## MoSiSb (P4/nmm)
DFT (r2SCAN) results
ΔE<sub>f</sub>: -0.11 eV/atom

## Pd<sub>3</sub>AlGa<sub>2</sub>O<sub>6</sub> (C2/m, no. 12)
DFT (PBEsol) results
ΔE<sub>f</sub>: -1.55 eV/atom